compound	system	theory	remark	core-level Ga 2p3/2 binding energy (from the vacuum level of the adsorbate-free surface, calibrated to one measured line) [eV]
am-InGaZnO4 with a surface OH concentration of 6.9 per nm²	surface Ga atom (bonded to 4 O, and to F of the adsorbate; 1.8 Å below the adsorbate-free surface's top heavy atom) beside reacted NF3 (split into FNO (with O from the slab, with no bond to the surface), F (on Ga and Zn) and F (on Ga)), adsorbate coverage of 0.86 per nm²	r²SCAN ΔSCF on r²SCAN+rVV10 geometries	its lab check passed, but had no case like this; one small patch, and a learned potential made the glass; the surface is metastable, as it has a lower form; its calibration, in a metal, may not carry over; other products may be lower	1122.65